DFT results

Task: estimate the r2SCAN with half a core hole result for an O atom (neighbours In at 2.06 Å (which has 5 O), In at 2.07 Å (5 O), In at 2.08 Å (6 O); 2.41 Å from the defect) at an O vacancy (charge +2; the missing O was bonded to 4 In; nearest metals In at 2.4 Å, In at 2.4 Å, In at 2.6 Å, In at 2.7 Å and Ga at 3.3 Å) in a-InGaZnO (In:Ga:Zn = 3:2:1) (1 eV broadening applied, energy calibrant: measured ZnO peak) (remark: such values missed their lab check; a learned potential made the glass; includes a lasting rearrangement of the glass).
Answer: O K-edge onset energy (σ = 0.25 Mb) 531.33 eV, center of mass of the O K-edge XAS spectrum between 528 and 548 eV 538.31 eV, position of the 1st of 3 absorption peaks at the O K edge 533.4 eV, energy position of oxygen K-edge XANES peak 2 of 3 537.0 eV and O K-edge absorption peak energy (3rd of 3 peaks) 538.8 eV

Q: What does r2SCAN with a full core hole give for an O atom (of a hydroxyl; neighbours Zn at 1.94 Å (which has 4 O), In at 2.29 Å (5 O), In at 2.33 Å (6 O); H at 0.969 Å; 0.97 Å from the defect) at interstitial H (charge +1; as a hydroxyl; nearest metals Zn at 2.3 Å, Zn at 2.5 Å, In at 2.6 Å, In at 2.8 Å and In at 2.8 Å) in a-InGaZnO (In:Ga:Zn = 3:1:1) (1 eV broadening applied, energy calibrant: measured ZnO peak) (remark: such values missed their lab check; a learned potential made the glass; includes a lasting rearrangement of the glass)?
A: The O K-edge onset energy (σ = 0.25 Mb) is 533.23 eV, the center of mass of the O K-edge XAS spectrum between 528 and 548 eV is 539.53 eV, the position of the 1st of 3 absorption peaks at the O K edge is 535.5 eV, the energy position of oxygen K-edge XANES peak 2 of 3 is 538.2 eV and the O K-edge absorption peak energy (3rd of 3 peaks) is 545.0 eV.

Q: What does r2SCAN with half a core hole give for an O atom (neighbours In at 2.09 Å (which has 5 O), In at 2.13 Å (6 O), In at 2.22 Å (6 O), In at 2.23 Å (6 O)) in amorphous In-Zn oxide (In:Zn = 2:1) (defect-free, quenched sample 2, 1 eV broadening, energy scale calibrated to ZnO's measured peak) (remark: such values missed their lab check; a learned potential made the glass)?
A: The O K-edge onset energy (σ = 0.25 Mb) is 531.85 eV, the center of mass of the O K-edge XAS spectrum between 528 and 548 eV is 538.39 eV, the position of the 1st of 3 absorption peaks at the O K edge is 533.6 eV, the energy position of oxygen K-edge XANES peak 2 of 3 is 538.7 eV and the O K-edge absorption peak energy (3rd of 3 peaks) is 540.9 eV.

Task: estimate the r2SCAN with half a core hole result for an O atom (neighbours Ga at 1.87 Å (which has 4 O), Ga at 1.95 Å (4 O), Zn at 2.07 Å (4 O), Zn at 2.16 Å (4 O); 2.89 Å from the defect) at an O vacancy (charge +2; the missing O was bonded to 3 Zn; nearest metals Zn at 2.1 Å, Zn at 2.7 Å, Zn at 2.7 Å, Ga at 3.2 Å and Zn at 3.3 Å) in amorphous Ga-Zn mixed oxide with a molar Ga-to-Zn ratio of 1:2 (1 eV broadening applied, energy calibrant: measured ZnO peak) (remark: such values missed their lab check; a learned potential made the glass; includes a lasting rearrangement of the glass).
Answer: O K-edge onset energy (σ = 0.25 Mb) 532.66 eV, center of mass of the O K-edge XAS spectrum between 528 and 548 eV 539.09 eV, position of the 1st of 4 absorption peaks at the O K edge 534.9 eV, energy position of oxygen K-edge XANES peak 2 of 4 536.7 eV, O K-edge absorption peak energy (3rd of 4 peaks) 539.1 eV and photon energy of the 4th of 4 absorption maxima at the oxygen K edge 546.5 eV

Q: What does r2SCAN with a full core hole give for an O atom (neighbours Ga at 1.85 Å (which has 4 O), Zn at 1.91 Å (4 O), In at 2.16 Å (5 O); 1.68 Å from the defect) at an O vacancy (charge +2; the missing O was bonded to 1 In, 1 Ga and 2 Zn; nearest metals Zn at 1.9 Å, Ga at 2.0 Å, Zn at 2.4 Å, In at 2.5 Å and Ga at 3.2 Å) in amorphous form of InGaZnO4 (1 eV broadening applied, energy calibrant: measured ZnO peak) (remark: such values missed their lab check; a learned potential made the glass)?
A: The O K-edge onset energy (σ = 0.25 Mb) is 531.90 eV, the center of mass of the O K-edge XAS spectrum between 528 and 548 eV is 538.72 eV, the position of the 1st of 2 absorption peaks at the O K edge is 533.8 eV and the energy position of oxygen K-edge XANES peak 2 of 2 is 547.1 eV.

Task: estimate the r2SCAN with a full core hole result for an O atom (neighbours Ga at 1.82 Å (which has 4 O), Zn at 1.94 Å (4 O), Zn at 1.96 Å (4 O)) in amorphous Ga-Zn oxide (Ga:Zn = 1:5) (defect-free, quenched sample 7, 1 eV broadening, energy scale calibrated to ZnO's measured peak) (remark: such values missed their lab check; a learned potential made the glass).
Answer: O K-edge onset energy (σ = 0.25 Mb) 532.15 eV, center of mass of the O K-edge XAS spectrum between 528 and 548 eV 538.56 eV, position of the 1st of 4 absorption peaks at the O K edge 534.2 eV, energy position of oxygen K-edge XANES peak 2 of 4 536.7 eV, O K-edge absorption peak energy (3rd of 4 peaks) 542.9 eV and photon energy of the 4th of 4 absorption maxima at the oxygen K edge 546.0 eV

Q: What does r2SCAN with a full core hole give for an O atom (of a hydroxyl; neighbours Ga at 1.87 Å (which has 4 O), Ga at 1.94 Å (5 O); H at 0.990 Å; 0.99 Å from the defect) at interstitial H (charge +1; as a hydroxyl; nearest metals Zn at 2.3 Å, Ga at 2.4 Å, Zn at 2.5 Å, Ga at 2.6 Å and Zn at 3.1 Å) in a-InGaZnO (In:Ga:Zn = 1:1:4) (1 eV broadening applied, energy calibrant: measured ZnO peak) (remark: such values missed their lab check; a learned potential made the glass; includes a lasting rearrangement of the glass)?
A: The O K-edge onset energy (σ = 0.25 Mb) is 534.12 eV, the center of mass of the O K-edge XAS spectrum between 528 and 548 eV is 539.88 eV and the photon energy hν of the single maximum in the O K-edge photoabsorption cross-section is 539.3 eV.

Task: estimate the LAK with a full core hole on r2SCAN geometries result for an O atom (neighbours In at 2.04 Å (which has 6 O), In at 2.09 Å (6 O), In at 2.09 Å (5 O)) in amorphous In-Zn mixed oxide with a molar In-to-Zn ratio of 5:1 (quenched, defect-free, sample ID 5, 1 eV broadening applied, energy calibrant: measured ZnO peak) (remark: such values missed their lab check; a learned potential made the glass).
Answer: O K-edge onset energy (σ = 0.25 Mb) 531.13 eV, center of mass of the O K-edge XAS spectrum between 528 and 548 eV 538.53 eV, position of the 1st of 4 absorption peaks at the O K edge 532.7 eV, energy position of oxygen K-edge XANES peak 2 of 4 537.6 eV, O K-edge absorption peak energy (3rd of 4 peaks) 539.9 eV and photon energy of the 4th of 4 absorption maxima at the oxygen K edge 542.7 eV

Task: estimate the LAK with a full core hole on r2SCAN geometries result for an O atom (of a hydroxyl; neighbours Ga at 1.86 Å (which has 4 O), Ga at 1.88 Å (5 O); H at 0.994 Å; 0.99 Å from the defect) at interstitial H (charge +1; as a hydroxyl; nearest metals Ga at 2.5 Å, Ga at 2.6 Å, Ga at 2.8 Å, Ga at 2.9 Å and In at 3.1 Å) in amorphous In-Ga mixed oxide with a molar In-to-Ga ratio of 1:2 (1 eV broadening applied, energy calibrant: measured ZnO peak) (remark: such values missed their lab check; a learned potential made the glass; includes a lasting rearrangement of the glass).
Answer: O K-edge onset energy (σ = 0.25 Mb) 534.40 eV, center of mass of the O K-edge XAS spectrum between 528 and 548 eV 539.94 eV, position of the 1st of 3 absorption peaks at the O K edge 536.2 eV, energy position of oxygen K-edge XANES peak 2 of 3 538.2 eV and O K-edge absorption peak energy (3rd of 3 peaks) 541.5 eV

Task: estimate the r2SCAN with half a core hole result for the mean spectrum of 8 random O atoms in a-InGaZnO (In:Ga:Zn = 2:1:3) (quenched, defect-free, sample ID 1, 1 eV broadening applied, energy calibrant: measured ZnO peak) (remark: such values missed their lab check; a learned potential made the glass).
Answer: O K-edge onset energy (σ = 0.25 Mb) 531.85 eV, center of mass of the O K-edge XAS spectrum between 528 and 548 eV 538.69 eV, position of the 1st of 2 absorption peaks at the O K edge 534.8 eV and energy position of oxygen K-edge XANES peak 2 of 2 538.9 eV

Task: estimate the r2SCAN with a full core hole result for a random O atom in amorphous form of Ga2O3 (undefected) (remark: such values missed their lab check; a learned potential made the glass).
Answer: O K-edge XAS onset energy averaged over the 5 sites coordinated by 4 Ga (at a cross section of 0.25 Mb, broadened by 1 eV, aligned to the experimental ZnO peak) 532.86 eV, mean O K-edge centroid energy for 64 sites (528–548 eV window, 1 eV broadening, calibrated against the experimental ZnO peak) 538.93 eV, O K-edge absorption centroid (528–548 eV, 1 eV broadening, calibrated to the measured ZnO peak, minimum over 64 sites) 538.25 eV, spectral centre of mass of the O K-edge absorption (528 to 548 eV, 1 eV smearing, calibrated using the measured peak of ZnO, maximum among 64 sites) 539.37 eV, 1σ scatter in the centre of gravity of the oxygen K-edge absorption among 64 sites 0.23 eV and O K-edge NEXAFS centroid position (528 to 548 eV, broadened by 1 eV, energy axis calibrated on the experimental ZnO peak, mean of the 3 absorbing sites with a first coordination shell of 2 Ga) 538.41 eV

Task: estimate the LAK with a full core hole on r2SCAN geometries result for an O atom (neighbours Ga at 1.88 Å (which has 4 O), Ga at 1.88 Å (4 O), Ga at 1.94 Å (4 O); 2.22 Å from the defect) at an O vacancy (charge +2; the missing O was bonded to 2 In and 2 Ga; nearest metals Ga at 1.7 Å, Ga at 2.2 Å, In at 2.5 Å, In at 2.9 Å and Ga at 3.1 Å) in amorphous In-Ga oxide (In:Ga = 1:5) (1 eV broadening, energy scale calibrated to ZnO's measured peak) (remark: such values missed their lab check; a learned potential made the glass; includes a lasting rearrangement of the glass).
Answer: O K-edge onset energy (σ = 0.25 Mb) 533.11 eV, center of mass of the O K-edge XAS spectrum between 528 and 548 eV 538.60 eV, position of the 1st of 3 absorption peaks at the O K edge 534.9 eV, energy position of oxygen K-edge XANES peak 2 of 3 539.2 eV and O K-edge absorption peak energy (3rd of 3 peaks) 545.6 eV

Q: What does r2SCAN with half a core hole give for an O atom (neighbours Ga at 1.83 Å (which has 4 O), Ga at 1.95 Å (5 O), In at 2.16 Å (6 O)) in a-InGaZnO (In:Ga:Zn = 2:1:1) (quenched, defect-free, sample ID 8, 1 eV broadening applied, energy calibrant: measured ZnO peak) (remark: such values missed their lab check; a learned potential made the glass)?
A: The O K-edge onset energy (σ = 0.25 Mb) is 531.96 eV, the center of mass of the O K-edge XAS spectrum between 528 and 548 eV is 539.16 eV, the position of the 1st of 2 absorption peaks at the O K edge is 534.2 eV and the energy position of oxygen K-edge XANES peak 2 of 2 is 539.9 eV.

Q: What does r2SCAN with half a core hole give for an O atom (neighbours Ga at 1.86 Å (which has 4 O), In at 2.11 Å (5 O), In at 2.29 Å (6 O), In at 2.39 Å (7 O)) in amorphous In-Ga mixed oxide with a molar In-to-Ga ratio of 2:1 (quenched, defect-free, sample ID 8, 1 eV broadening applied, energy calibrant: measured ZnO peak) (remark: such values missed their lab check; a learned potential made the glass)?
A: The O K-edge onset energy (σ = 0.25 Mb) is 531.71 eV, the center of mass of the O K-edge XAS spectrum between 528 and 548 eV is 539.01 eV, the position of the 1st of 3 absorption peaks at the O K edge is 533.7 eV, the energy position of oxygen K-edge XANES peak 2 of 3 is 539.8 eV and the O K-edge absorption peak energy (3rd of 3 peaks) is 545.8 eV.

Q: What does r2SCAN with a full core hole give for an O atom (neighbours Ga at 1.83 Å (which has 4 O), Ga at 1.83 Å (4 O), Ga at 1.98 Å (5 O)) in amorphous Ga-Zn oxide (Ga:Zn = 5:1) (defect-free, quenched sample 7, 1 eV broadening, energy scale calibrated to ZnO's measured peak) (remark: such values missed their lab check; a learned potential made the glass)?
A: The O K-edge onset energy (σ = 0.25 Mb) is 532.95 eV, the center of mass of the O K-edge XAS spectrum between 528 and 548 eV is 539.06 eV, the position of the 1st of 4 absorption peaks at the O K edge is 534.6 eV, the energy position of oxygen K-edge XANES peak 2 of 4 is 536.8 eV, the O K-edge absorption peak energy (3rd of 4 peaks) is 541.0 eV and the photon energy of the 4th of 4 absorption maxima at the oxygen K edge is 545.3 eV.

Task: estimate the r2SCAN with half a core hole result for an O atom (neighbours Zn at 1.96 Å (which has 4 O), In at 2.02 Å (4 O), In at 2.08 Å (5 O)) in a-InGaZnO (In:Ga:Zn = 2:3:1) (quenched, defect-free, sample ID 7, 1 eV broadening applied, energy calibrant: measured ZnO peak) (remark: such values missed their lab check; a learned potential made the glass).
Answer: O K-edge onset energy (σ = 0.25 Mb) 531.44 eV, center of mass of the O K-edge XAS spectrum between 528 and 548 eV 538.60 eV, position of the 1st of 5 absorption peaks at the O K edge 533.1 eV, energy position of oxygen K-edge XANES peak 2 of 5 534.9 eV, O K-edge absorption peak energy (3rd of 5 peaks) 537.1 eV and photon energy of the 4th of 5 absorption maxima at the oxygen K edge 540.9 eV